Simulation summary

Calculations on PtSn$_{4}$ [Ccce] with DFT (PBEsol) yield a density of states within about 0.4 eV of the Fermi level of 0.379 states/eV per atom.
With DFT (PBEsol), we obtain for In$_{3}$AlO$_{6}$ [Cm] a volume of 12.7 Å³ per atom.